* monoclinic hafnium(IV) oxide, pair made of Lu incorporated on the Hf sublattice and Sn incorporated on the Hf sublattice, charge 0, spin 1/2, about C1 symmetry, nucleus: O with 1 Sn at 2.01 Å, 1 Hf at 2.10 Å, 1 O at 2.24 Å and 1 Lu at 2.39 Å, 2.24 Å from the atom with the most spin: HSE isotropic ¹⁷O hyperfine constant A_iso -41.5 MHz, anisotropic part b of the ¹⁷O hyperfine interaction (A∥ = a_iso + 2b) -61.3 MHz, ¹⁷O nuclear quadrupole coupling e²Qq/h 6.87 MHz, asymmetry of the EFG tensor 0.83, integrated spin magnetization in the atom's Voronoi volume 0.378 electrons, net s-electron spin within the atom's projector augmented-wave sphere 0.008 electrons
* amorphous Al2O3 on an amorphous SiO2 substrate, Si atom (bonded to 3 O at 1.63 to 1.65 Å and 1 Si at 2.50 Å; 1.2 Å from the defect's centre; 3.8 Å into the amorphous SiO2 from the interface) at an O vacancy (charge 0; 2.9 Å into the amorphous SiO2 from the interface) in a stack: HSE (remark: one small model of the interface) ground-state intrinsic atomic orbital (IAO) charge on the silicon atom 1.41 e